compound, case, functional, remark, result
"BuNH2 adsorbed on hydroxylated monoclinic HfO2(-111), with 2.3 terminal OH and 2.3 bridging OH per nm²", "intact molecule, surface coverage 0.76 nm^-2", ωB97M-V//r2SCAN+rVV10, not checked against measurements, "adsorption energy, negative when adsorption is favourable -1.83 eV"
α-quartz SiO2(0001) with 9.7 geminal silanols per nm², "reaction O-H* + SiMe3(NMe2) → O-SiMe3* + HNMe2 (first ligand exchange), 1.44 nm² cell", r2SCAN+rVV10, -, Bader charge of the reacting O atom at the transition state -1.63 e; Bader charge of the reacting H atom at the transition state 0.45 e; Bader charge of the reacting Si atom at the transition state 3.00 e; Bader charge of the reacting N atom at the transition state -1.25 e